When BaSbTe2F in C2/m is calculated with rVV10, the formation energy from the elements is -1.61 eV per atom.